sodium magnesium antimonide (NaMgSb) (P4/nmm) by rev-vdW-DF2 -> magnetic moment 0.0 μB per atom